Calculated properties

molybdenum (110) surface with adsorbed AlCl, lateral cell area: 1.12 nm²; RPBE//rev-vdW-DF2 (remark: not checked against measurements; lies above a mixture of thinner and denser layers in rev-vdW-DF2); mean adsorption energy per adsorbate at 3.6 per nm² (negative values mean binding): -2.42 eV
ruthenium (10-11) surface with adsorbed C6H6, lateral cell area: 1.59 nm²; rev-vdW-DF2 (remark: not checked against measurements); mean adsorption energy per adsorbate at 0.6 per nm² (negative values mean binding): -2.70 eV; mean adsorption energy per adsorbate at 1.3 per nm² (negative values mean binding): -2.63 eV; mean adsorption energy per adsorbate at 1.9 per nm² (negative values mean binding): -2.48 eV; mean adsorption energy per adsorbate at 2.5 per nm² (negative values mean binding): -2.39 eV